formula & symmetry & system & theory & adsorption energy of H on an anion [eV] \\
\hline
CePbGe$_{2}$O$_{8}$ & I$\bar{4}$ & (001) surface plane, on: anion & r2SCAN & -1.99 \\